DFT results

KAgHfTe2Se (P21/m) was studied in r²SCAN+rVV10 with HSE06 band edges (remark: only lower bounds), where its p type limit above valence band equals -0.97 eV and its n type limit below conduction band equals -0.08 eV.
Within r²SCAN+rVV10 with HSE06 band edges, C17H16N2 (No. 2) is found to have a p type limit above valence band of 1.18 eV and a n type limit below conduction band of 0.43 eV.
Ba3ZnON2 (No. 123) was studied in r²SCAN with HSE06 band edges, where its p type limit above valence band equals 0.88 eV and its n type limit below conduction band equals 0.12 eV.
Within r²SCAN with HSE06 band edges, CuIn2PS2 (I-4m2) is found to have a p type limit above valence band of 0.43 eV and a n type limit below conduction band of -0.40 eV.